Simulation summary

1. CoWO₆B [C2/m]: r2SCAN+U crystal density 4.88 g/cm3, formation energy with respect to competing phases 169 meV per atom
2. Li₅SbSe (213) [I4₁md]: r2SCAN specific surface energy 0.43 J m-2
3. Co6Ga5Ge [Cmmm]: r2SCAN volume per atom 11.7 Å³/atom
4. Ru₃YP₄ [P2₁/m]: r2SCAN+rVV10 volume per atom 14.9 Å³/atom
5. Y2ScZrO5N [R3m]: r2SCAN calculated Eg 2.47 eV
6. PdMnGe₂ [P2₁/c]: r2SCAN (remark: the magnetic order is undecided) largest site-resolved magnetic moment 3.19 μ_B, magnetization 0.00 T, absolute spin polarisation at the Fermi level 0.00 %, FM stabilisation energy against the most favourable competing order -2 meV per magnetic atom
7. ZnRhW₂ [Pmma]: r2SCAN volume per atom 14.8 Å³/atom
8. SnGaSb (11-22) [P6₃mc]: r2SCAN+rVV10 specific surface energy 0.64 J m-2
9. AlMnBa₂N₃ [P2₁]: r2SCAN volume per atom 17.3 Å³/atom
10. Mn₁₀C₂N₃ [I4₁md]: r2SCAN+rVV10 crystal density 6.26 g/cm3, atomisation energy per atom 4.59 eV per atom, density of states at the Fermi level 0.453 per eV per atom
11. Cu₂SrBaS₃ [Pmmn]: the learned potential PET-MAD, at its own relaxed structure and not DFT's volume after relaxation with a machine learning potential 22.15 Å³/atom, ML-potential energy of formation for structures optimised with the same potential -1.453 eV per atom, ΔE_MLIP vs. competing phases (all phases MLIP-relaxed) 69 meV per atom
12. Sn(OH)Br [P-421c]: r2SCAN+rVV10 formation energy from the elements -1.08 eV per atom
13. AlFeSrGe₂ [P3m1]: r2SCAN formation energy from the elements -0.28 eV per atom
14. ZrTaN3 [P6/mmm]: r2SCAN formation energy from the elements -1.33 eV per atom
15. SnCu₆Ni [Pmmn], treated as non-magnetic: r2SCAN formation energy from the elements -0.04 eV per atom
16. BaN4 [Fmmm]: r2SCAN formation energy from the elements -0.40 eV per atom
17. MgBe8P6 [P2/m]: diffusion Monte Carlo on cohesion (with LDA's fixed nodes) diffusion Monte Carlo cohesive energy 3.62 eV per atom
18. OsNd₂LiO₆ (11-3) [P2₁/c]: r2SCAN specific surface energy 1.29 J m-2
19. WSc₃N₅ [P2₁/m]: r2SCAN total magnetic moment per atom 0.00 μ_B/atom
20. PdNiF₄ [P-1]: r2SCAN+U formation energy from the elements -1.78 eV per atom
21. VAu₂Sb [P-1]: r2SCAN+rVV10 largest site-resolved magnetic moment 2.41 μ_B, magnetization 0.00 T, absolute spin polarisation at the Fermi level 0.00 %, FM stabilisation energy against the most favourable competing order -119 meV per magnetic atom
22. Pt₃BiO₄ [Pm-3n]: PBEsol shear modulus 21 GPa, elastic modulus 60 GPa
23. InO₃H₃ [R-3]: r2SCAN+rVV10 volume per atom 8.9 Å³/atom
24. PdLa₂S₅ [Pnma]: r2SCAN+rVV10 calculated Eg 0.84 eV